DFT results

Compound  Case  Theory  Remark  Result
(3-dimethylaminopropyl)dimethylindium adsorbed on bare wurtzite ZnO(10-10)  coverage 0.75 per nm², intact  r²SCAN+rVV10  partly dissociated, with a bond stretched by over 18%  shortest bond length between an In atom of the adsorbate and an O atom of the surface 2.27 Å; shortest bond length between an N atom of the adsorbate and an Zn atom of the surface 2.09 Å; largest Δd(In-N) on adsorption 2.507 Å; largest Δd(In-C) on adsorption 0.038 Å; largest Δd(C-N) on adsorption 0.014 Å
InMe2Cl adsorbed on hydroxylated α-Al2O3(0001), with 15.3 bridging OH per nm²  coverage 0.73 per nm², intact  r²SCAN+rVV10  -  shortest bond length between an In atom of the adsorbate and an O atom of the surface 2.24 Å; smallest H-acceptor separation among surface-donated O-H···Cl hydrogen bonds 2.19 Å; largest Δd(In-Cl) on adsorption 0.174 Å; largest Δd(In-C) on adsorption 0.028 Å
InMe3 adsorbed on bare α-MoO3(010)  coverage 0.77 per nm², intact  r²SCAN+rVV10  the gap nearly closes, so it's sensitive to the cell and method; at best metastable, as a reacted form is lower in r2SCAN+rVV10  shortest bond length between an In atom of the adsorbate and an O atom of the surface 2.38 Å; largest Δd(In-C) on adsorption 0.030 Å
InEt3 adsorbed on hydroxylated β-Ga2O3(010), with 5.8 terminal OH and 5.8 bridging OH per nm²  coverage 0.73 per nm², intact  r²SCAN+rVV10  -  shortest bond length between an In atom of the adsorbate and an O atom of the surface 2.35 Å; largest Δd(In-C) on adsorption 0.037 Å
InMe3 adsorbed on W(110), with half a layer of O in threefold hollows (2×1)  coverage 0.88 per nm², intact  r²SCAN+rVV10  at best metastable, as a reacted form is lower in r2SCAN+rVV10  shortest bond length between an In atom of the adsorbate and an O atom of the surface 2.45 Å; largest Δd(In-C) on adsorption 0.039 Å; largest Δd(C-H) on adsorption 0.020 Å
InMe3 adsorbed on bare rutile SnO2(110)  coverage 0.78 per nm², reacted: split into InC2H6 (on O) and CH3 (on O), 1 In-C bond opened  r²SCAN+rVV10  electrons probably enter the slab's conduction band, so it's sensitive to the cell and method  shortest bond length between an In atom of the adsorbate and an O atom of the surface 2.24 Å; shortest bond length between an C atom of the adsorbate and an O atom of the surface 1.43 Å